DFT results

Calculations on the Si–vacancy complex (SiAl–VN) in aluminum nitride (in its lowest form at each charge) with hybrid DFT (HSE06) (remark: not checked against measurements) yield a V_rel (q = 0) of -2.2 Å³, a slope of the defect formation energy versus biaxial strain in the (001) plane (tensile positive) for charge state 0 of 271 meV/% and a dE_f/dε (uniaxial stress ∥ [100], tensile ε > 0, q = 0) of 96 meV/%. Calculations on interstitial In in HfO2 in Pca21 (in the lowest form on its migration path) with hybrid DFT (HSE06) (remark: a rival form or path lies close; not checked against measurements) yield a charge-state +1 relaxation volume, Fermi level pinned to the valence band edge of 20.4 Å³ and an Ω_rel for q = +1 with E_F at the conduction-band minimum of 21.8 Å³. Calculations on Ir replacing Si (IrSi) in 4H-silicon carbide in P6_3mc, No. 186 (in its lowest form at each charge) with DD-r2SCAN (remark: not checked against measurements) yield a V_rel (q = 0) of 6.1 Å³, a slope of the defect formation energy versus biaxial strain in the (001) plane (tensile positive) for charge state 0 of -104 meV/% and a dE_f/dε (uniaxial stress ∥ [100], tensile ε > 0, q = 0) of -42 meV/%. Calculations on a vacancy of Zr in ZrSiO4 in I41/amd (in its lowest form at each charge) with hybrid DFT (HSE06) (remark: a doubtful state; an unsure charge correction; not checked against measurements) yield a charge-state -4 relaxation volume, Fermi level pinned to the valence band edge of 14.3 Å³ and an Ω_rel for q = -4 with E_F at the conduction-band minimum of -3.3 Å³. Calculations on Ru on In's site in bixbyite In2O3 in Ia-3 (in its lowest form at each charge) with DD-r2SCAN (remark: not checked against measurements) yield a charge-state +2 relaxation volume, Fermi level pinned to the valence band edge of -4.2 Å³ and an Ω_rel for q = +2 with E_F at the conduction-band minimum of 7.2 Å³. Calculations on the B–C complex (BSi–CO) in α-quartz silica (in its lowest form at each charge) with DD-r2SCAN (remark: not checked against measurements) yield a charge-state +1 relaxation volume, Fermi level pinned to the valence band edge of -19.0 Å³, an Ω_rel for q = +1 with E_F at the conduction-band minimum of 1.7 Å³, a dE_f/dε_∥ ((001) biaxial strain, tension positive, charge state +1, E_F = E_VBM) of 177 meV/%, a dE_f/dε for uniaxial stress ∥ [100] (ε > 0 in tension, q = +1, E_F = E_VBM, min. over orientations) of 31 meV/% and an upper limit over orientations of the formation energy vs. tensile strain slope, uniaxial stress along [100], charge +1, Fermi energy at the valence band edge of 162 meV/%. With DFT (r2SCAN), we obtain for Sc on a lattice site (ScW) in tungsten (remark: the same calculation in PBEsol missed its lab check) a defect relaxation volume of 2.4 Å³, a rate of change of formation energy with (110) in-plane biaxial tensile strain of -57 meV/% and a dE_f/dε (uniaxial stress ∥ [100], tensile ε > 0) of -22 meV/%. Calculations on the Ga–vacancy complex (GaHf–VO) in ordered Hf0.5Zr0.5O2 in Pc, No. 7 (an ordered alloy, in its lowest form at each charge) with DD-r2SCAN (remark: not checked against measurements) yield a charge-state -1 relaxation volume, Fermi level pinned to the valence band edge of 0.8 Å³, an Ω_rel for q = -1 with E_F at the conduction-band minimum of -1.4 Å³, a dE_f/dε_∥ ((001) biaxial strain, tension positive, charge state -1, E_F = E_VBM) of 37 meV/% and a strain derivative of the defect formation energy under uniaxial tension along [100], charge state -1, Fermi level at the VBM of 13 meV/%.